According to r2SCAN, P on Si's site near Si on Ni's site in nickel disilicide (NiSi$_{2}$) in Fm-3m (remark: not checked against measurements; the real crystal may never be dilute in its defects) has a formation energy relative to that of P on Ni's site of -0.16 eV.